First-principles data

With transition-state theory with Eckart tunneling on ωB97M-V//ωB97X-D3(BJ), we obtain for the gas-phase silylation Al(CH3CH(CH3)O)(CH3)2 + Si2H6 → Al(CH3CH(CH3)O)(SiH3)(CH3) + SiH3CH3 (remark: not checked against measurements) a common logarithm of the limiting high-pressure reaction probability per collision at 100 °C of -27.7, a common logarithm of the limiting high-pressure reaction probability per collision at 200 °C of -23.3, a common logarithm of the limiting high-pressure reaction probability per collision at 300 °C of -20.4 and a common logarithm of the limiting high-pressure reaction probability per collision at 400 °C of -18.4. With r²SCAN, we obtain for C on the N site adjacent to P on the Si site in β-Si3N4 (charge state +1, Cs symmetry) an average P–N bond length over 3 bonds to the defect P of 1.663 Å, a C–P bond length at the defect of 1.741 Å and a net μ_spin of 1 μ_B. With r²SCAN+rVV10//rev-vdW-DF2, we obtain for cyclo[C(C(CH2)(CH3))CHCHC(CH2)CHCH](ads) + O(ads) → cyclo[C(C(CH)(CH3))CHCHC(CH2)CHCH](ads) + OH(ads) on Ru(0001) (remark: the same calculation in rev-vdW-DF2 missed its lab check) a barrier height from the separately adsorbed reactants of 1.71 eV. Calculations on the gas-phase dissociation GeH2(NMe2) → GeH2 + NMe2 with CCSD(T)//ωB97X-D3(BJ) (remark: not checked against measurements) yield a bond dissociation energy at 0 K of 2.13 eV. With harmonic transition-state theory on optB88-vdW//rev-vdW-DF2, we obtain for the reaction Mo(N(CH3)2)4(NH)* → Mo(N(CH3)2)3(NH)* + N(CH3)2* on Mo/N-terminated β-Mo2N(001) (remark: the same calculation in rev-vdW-DF2 missed its lab check on barriers) a base-10 logarithm of the forward reaction rate constant in s⁻¹ at 200 °C of 10.0, a base-10 logarithm of the forward reaction rate constant in s⁻¹ at 300 °C of 10.6, a base-10 logarithm of the forward reaction rate constant in s⁻¹ at 400 °C of 11.0 and a log10 of the reverse rate coefficient in s⁻¹ per surface site at 300 °C, for unit coverages of the reacting species of 0.3. Calculations on the gas-phase reaction AlH2(hfac) → Al(hfac) + H2 (hfac: hexafluoroacetylacetonate) with rev-vdW-DF2//ωB97M-V (remark: the same calculation in ωB97M-V missed its lab check on main-group barriers) yield an enthalpy barrier at 298 K for one step of 282.0 kJ/mol. Calculations on the reaction CH3CHO* → CH3CO* + H* on Ru/Si-terminated CsCl-type RuSi(110) with optB88-vdW//rev-vdW-DF2 (remark: not checked against measurements) yield a ΔE_rxn (species adsorbed separately) of 0.00 eV. With ωB97M-V/SMD//B3LYP-D4 with 12 explicit outer waters, we obtain for aqueous [Au(OH)2]⁻ (linear, singlet) an average summed intrinsic atomic orbital charge of the outer-sphere waters of -0.33 e. Calculations on the reaction Mo(CH2CHCH2)Cp(CO)2* → MoCp(CO)2* + CH2CHCH2* on Mo(110) with harmonic transition-state theory on r²SCAN+rVV10//rev-vdW-DF2 (remark: the same calculation in rev-vdW-DF2 missed its lab check on barriers; it probably has a faster way to split; only an estimate, as no saddle converged) yield a base-10 logarithm of the forward reaction rate constant in s⁻¹ at 200 °C of 11.2, a base-10 logarithm of the forward reaction rate constant in s⁻¹ at 300 °C of 11.5, a base-10 logarithm of the forward reaction rate constant in s⁻¹ at 400 °C of 11.7, a log10 of the reverse rate coefficient in s⁻¹ per surface site at 300 °C, for unit coverages of the reacting species of -2.0 and a log10 of the reactive uptake coefficient per gas-surface collision at T = 300 °C of 0.0. With r²SCAN+rVV10, we obtain for the ligand transfer F* + SiCl2(CH3)2 → Cl* + SiFCl(CH3)2, which hands Cl to a top Hf atom (originally bonded to 5 F and 1 O) on am-HfO2 with 6.7 F per nm² of surface (surface unit cell of 1.19 nm²) (remark: one patch of a glass that a learned potential made; the surface is metastable, as it has a lower form) a bond length of the newly formed Cl–Hf bond in the product state of 2.35 Å. With r²SCAN on r²SCAN+rVV10 geometries, we obtain for a (11-20)-cut slab of B4 (wurtzite, P63mc) GaN with 16 cationic layers and vacuum on both sides (no adsorbates) (remark: not checked against measurements) a γ_surf (mean of both faces) of 1.96 J/m², an E_rel (ref. bulk WZ, P63mc) of 219.2 meV per cation and an absolute difference in E_vac between the top and bottom surfaces of 0.01 eV. With PBEsol, we obtain for wurtzite Al0.67Sc0.33N alloyed with Gd at 8.33% of the cation sites (cell relaxed to zero stress, single Al28Sc16Gd4N48 SQS, all units switched together via the layered hexagonal phase) a half the switched polarization along c of 100.3 μC/cm2. With r²SCAN+rVV10, we obtain for ruthenium cluster containing 6 atoms, supported on copper(100) (most stable 3D or vertical isomer) a shortest intracluster Ru–Ru distance of 2.26 Å, a minimum distance to surface Cu atoms of 2.56 Å, a sum of the Bader charges of the cluster atoms of 0.00 e, a cluster net spin magnetic moment from Hirshfeld analysis of 2.2 μ_B and an E_adh, frozen free-cluster reference (positive = bound) of 10.90 eV. Calculations on the reaction SiHCl2* → SiCl2* + H* (decomposition of an adsorbed fragment; the group's H moves to a surface Ge atom that is two bonds from its site, and its Si atom bonds to a surface Ge atom that is three or more bonds from its site) at the two atoms of one dimer (Ge-SiHCl2 and Ge-H) on otherwise unpassivated Si(001)-(2×1) with Ge in the topmost layer (surface cell area 2.36 nm²) with r²SCAN+rVV10 (remark: a bare dimer is flat rather than buckled in some state) yield a zero-point energy correction to the reaction energy of -0.02 eV. Calculations on the reaction O-H* + Sb(OEt)3 → O-Sb(OEt)2* + EtOH (first ligand exchange) on α-cristobalite SiO2(101) surface with a single-silanol density of 4.9 nm⁻² (surface cell area 1.63 nm²) with ωB97M-V//r²SCAN+rVV10 with a CCSD(T) cluster correction (remark: not checked against measurements) yield an E_ads of the unreacted molecule (negative = bound) of -1.31 eV, an energy of reaction between isolated reactants and isolated products of -0.78 eV, a reaction energy ΔE, separated reactants → adsorbed products (before desorption) of -1.60 eV and a desorption energy of the gaseous product of 0.82 eV. With HSE06, we obtain for the C interstitial at SiO2/4H-SiC interfaces on the two polar faces (4.2 Å into the 4H-SiC from interface 1, the Si face, (0001), of 4H-SiC against SiO2, bonded to 1 C + 2 Si at charge +2, bonded to 1 C + 3 Si at charge -2, Fermi level at the VBM of 4H-SiC, against graphite) (remark: one site in one model; a lower state of another sort isn't counted; not checked against measurements) a ΔEf, charge state +1 of 4.49 eV and a ΔEf, charge state 0 of 6.01 eV.